According to transition-state theory on RPBE//r2SCAN+rVV10, the reaction PH2* → PH* + H* (decomposition of an adsorbed fragment; the group's H moves to a surface Si atom that is two bonds from its site, and its P atom bonds to a surface Si atom that is two bonds from its site) at the two atoms of one dimer (Si-PH2 and Si-H) on otherwise clean Si(001)-2×1, strained by +3.0% in its plane (2.51 nm² cell) (remark: r2SCAN+rVV10 missed its lab check on barriers; a bare dimer is flat rather than buckled in some state; a spin crossing wasn't calculated; its electronic state is in doubt; on this stretched face a flat dimer may be lower) has a lg(k/s⁻¹), path start → TS, at 400 °C of 7.0, a lg(k/s⁻¹), path start → TS, at 600 °C of 8.2, a lg(k/s⁻¹), path start → TS, at 800 °C of 9.0 and a lg(k/s⁻¹), path start → TS, at 1000 °C of 9.5. At the transition-state theory on RPBE//r2SCAN+rVV10 level, the reaction O-Ru(EtCp)* + N2H4 → O-Ru(NHNH2)* + EtCpH (co-reactant's ligand exchange; following O-H* + Ru(EtCp)(dmpd) → O-Ru(EtCp)* + Hdmpd; the grafted Ru is bonded to one O and one OH of the surface; dmpd = 2,4-dimethylpentadienyl) on α-cristobalite SiO$_2$(101) with 4.9 single Si-OH groups per nm² (lateral cell area of 1.63 nm²) (remark: r2SCAN+rVV10 missed its lab check on barriers; a spin crossing wasn't calculated; the products lie above the transition state; the reference surface relaxed to a lower form) shows a lg(k/s⁻¹), adsorbed state → TS, at 100 °C of -10.5, a lg(k/s⁻¹), adsorbed state → TS, at 200 °C of -5.7, a lg(k/s⁻¹), adsorbed state → TS, at 300 °C of -2.6 and a lg(k/s⁻¹), adsorbed state → TS, at 400 °C of -0.4. At the transition-state theory on RPBE//r2SCAN+rVV10 level, the reaction Ge (second layer) + Si (top layer) → Ge (top layer) + Si (second layer) (direct exchange between the top two layers; the two bonded atoms swap places directly, with no adatom or vacancy to help) on H-covered Si(001)-2×1 (2.36 nm² cell) (remark: not checked against measurements; a bare dimer is flat rather than buckled in some state; a higher saddle may lie on the way) shows a decadic logarithm of the kinetic constant for passing over the barrier, k in s⁻¹, at 400 °C of -10.9, a decadic logarithm of the kinetic constant for passing over the barrier, k in s⁻¹, at 600 °C of -5.0, a decadic logarithm of the kinetic constant for passing over the barrier, k in s⁻¹, at 800 °C of -1.4 and a decadic logarithm of the kinetic constant for passing over the barrier, k in s⁻¹, at 1000 °C of 1.2.